DFT results

compound  space group  case  method  remark  result
tetragonal TiHfPb2O6  I4/m  +0.8% biaxial strain in the (001) plane  DFT (PBEsol)  -  E(ε) − E(0) 1.339 meV/atom; ⟨σ∥⟩ (tension positive) 2.369 GPa
tetragonal Pb4C3Ge  P-4m2  +3% biaxial strain in the (001) plane  DFT (PBEsol)  doubtful  E(ε) − E(0) 11.17 meV/atom
InGa2AlO6  R3  -1% biaxial strain in the (0001) plane  DFT (PBE)  -  E(ε) − E(0) 3.017 meV/atom; ⟨σ∥⟩ (tension positive) -4.373 GPa
Mg2CdZn3O6  R3  -1.2% uniaxial strain along [0001]  PET-OMat-S (machine-learned potential)  -  E(ε) − E(0) 0.641 meV/atom; uniaxial tensile stress (negative in compression) -1.246 GPa
orthorhombic CaSrC2O6  Pmc21  +2.25% biaxial strain in the (001) plane  DFT (PBE)  -  E(ε) − E(0) 3.761 meV/atom; ⟨σ∥⟩ (tension positive) 2.270 GPa
rhombohedral ZnSiO3  R32  -1% uniaxial strain along [0001]  DFT (PBEsol)  -  E(ε) − E(0) 1.073 meV/atom; uniaxial tensile stress (negative in compression) -3.871 GPa
cubic RbBr  Pm-3m  -2% biaxial strain in the (001) plane  PBEsol+D3(BJ)  -  E(ε) − E(0) 4.054 meV/atom; ⟨σ∥⟩ (tension positive) -1.014 GPa
hexagonal SiGe  P63/mmc  +1.2% uniaxial strain along [11-20]  Tersoff (force field)  -  E(ε) − E(0) 1.371 meV/atom; uniaxial tensile stress (negative in compression) 1.730 GPa